Within HSE06, the Al2 Cu1 Ga1 Hf3 Rh2(010) surface (Amm2) (12.4 Å thick film) is found to have a density of electronic states g(E) within roughly 0.2 eV on either side of the Fermi level of 0.390 states/eV per atom.